Y₃GeTe₂ (C2/m, no. 12), P(Te) (site 1 of 3), 1 in 12 by HSE06 → substitution energy -0.59 eV
Rh₃In₄ (R-3m, no. 166) by PBEsol → cell volume per atom 18.0 Å³/atom
D022 vanadium trialuminide, Pt(Al) (site 1 of 2), 1 in 27 by BLYP (remark: doubtful: it includes the strain energy of another functional's geometry) → substitution energy -0.24 eV
Hf2Co3Al (P63/mmc), (10-10) surface, 13.0 Å film by SevenNet-l3i5 (machine-learned potential) → surface energy 2.10 J m-2
KAgF6 (R-3m) by SevenNet-l3i5+D3(BJ) (machine-learned potential) → formation enthalpy -1.36 eV per atom
ScIn2Al3N6 (Cm), Cd substituting for Al (site 2 of 3), 1 in 9 by HSE06 (remark: doubtful: it includes the strain energy of another functional's geometry) → substitution energy 6.11 eV
Mg₂GaPN₄ (Pmn2₁, no. 31) by r2SCAN+D3(BJ)-ATM (remark: doubtful) → harmonic mean of the directional hole effective masses 1.560 m0
IrBiP (P21/c), (001) surface, 8.8 Å film by LDA (remark: doubtful: it includes the strain energy of another functional's geometry) → surface energy 1.43 J m-2
NbV₅ (P-3m1, no. 164), (10-10) face, 7.4 Å film by SOGGA → vacuum work function 3.93 eV
Fe₃CoNi, (11-20) slab, about 7 Å thick by HSE06 (remark: not the ground state) → DOS near EF (about ±0.2 eV) 0.261 states/eV per atom, spin polarization near EF -13.02 %, maximum local spin moment 3.333 Bohr magnetons
Ba₂AuN (R3m, no. 160) by PBEsol → harmonic mean of the directional hole effective masses 0.864 m0, VRH shear modulus G 16.22 GPa, E_Hill 43.06 GPa, c11 54.15 GPa, c12 34.08 GPa
Sb2SeTe2 (P-1), sheet, 1 layer by r2SCAN+D3(BJ) → E_vac − E_VBM 5.20 eV
HfTiNbPd (P4mm), (110) surface, 11.5 Å film by r2SCAN+D3(BJ)-ATM → surface energy 2.28 J m-2
ScCoZn (P31m, no. 157), V(Sc)⁰, 27-atom cell, from the pure elements by SevenNet-0 (machine-learned potential) (remark: doubtful: it relaxed to a cell whose proportions differ from the given one's by over 8%) → defect formation enthalpy ΔHf 1.70 eV
CoAg3Al3 (R3m), neutral Ag vacancy (site 1 of 3), 28-atom cell by PBEsol (remark: doubtful: the cells may differ in a second way, such as a distortion that only some of them made, so their differences needn't come from the stated change) → largest displacement of a host atom 0.209 Å
bismuth orthosilicate (I-43d, no. 220), Rh(Si), 1 in 6 by HSE06 (remark: doubtful: it includes the strain energy of another functional's geometry) → substitution energy 9.25 eV
TiTaSn₄ (I4/mcm, no. 140), Nb(Ti), 1 in 4 by r2SCAN → DOS near EF (about ±0.4 eV) 0.570 states/eV per atom
Sc2CuS (Cmcm), (001) surface, 11.2 Å film by HSE06 (remark: doubtful: it includes the strain energy of another functional's geometry) → surface energy 1.25 J m-2
W6PCl17 (Imm2), neutral Cl vacancy (site 3 of 8), 24-atom cell by r2SCAN+rVV10 → avg. 1NN radial relaxation around the defect (+ outward, − inward) 0.143 Å, largest displacement of a host atom 0.155 Å
Ag2Cu7 (I4/mmm), (110) surface, 7.7 Å film by r2SCAN → mean nearest-neighbor separation 2.470 Å, separation of the film's two opposite outermost atomic planes 6.202 Å, minimum atomic pair distance r_min 2.396 Å
Ta₃In (P4/mmm, no. 123), (110) face, 9.6 Å film by r2SCAN+D3(BJ) → surface energy 2.44 J m-2
Al4PSb3 (R3m), neutral Al vacancy (site 1 of 4), 32-atom cell, from the pure elements by r2SCAN (remark: doubtful) → defect formation enthalpy ΔHf 2.73 eV
In₆NSbP₂As₂ (Cm, no. 8) by PET-MAD-S 1.6 (machine-learned potential) → bulk modulus B 61 GPa
HfSnS₂Te₂ (P-3m1, no. 164), V(S)⁰, 24-atom cell by LDA → DOS near EF (about ±0.4 eV) 0.242 states/eV per atom
VNi (Pnma, no. 62), Ti(V) (10-fold site), 1 in 16 by HSE06 → DOS near EF (about ±0.4 eV) 0.557 states/eV per atom
BiAlB₂O₆ (C2, no. 5), Zn(Al), 1 in 4 by WC → total magnetic moment per cell 1 Bohr magnetons, maximum local spin moment 0.251 Bohr magnetons
HfPt3S8 (C2/m), Al substituting for Pt (site 2 of 2), 1 in 9 by r2SCAN (remark: doubtful) → total magnetic moment per cell 0.311 Bohr magnetons, maximum local spin moment 0.057 Bohr magnetons
NbMn4P2 (P42/mnm), (100) surface, 10.0 Å film by PBEsol (remark: doubtful) → net spin moment 0.42 μB/atom
famatinite-type InGa3P4 (I-42m), neutral In vacancy, 32-atom cell, from the pure elements by PBEsol+D3 (remark: doubtful: it includes the strain energy of another functional's geometry) → defect formation enthalpy ΔHf 4.19 eV
CaZnO₂ (P3₁21, no. 152), (10-10) face, 11.0 Å film by r2SCAN+D3(BJ) → surface energy 1.28 J m-2
Ba2Ir3O8 (C2/m), (110) surface, 16.7 Å film by HSE06 (remark: doubtful: it includes the strain energy of another functional's geometry) → surface energy 0.75 J m-2
In₂Te₂S₃ (C2/m, no. 12) by r2SCAN0 (remark: doubtful: it includes the strain energy of another functional's geometry) → E_mix (ref. In₂Te₅ and In₂S₅, both C2/m) -32.99 meV per atom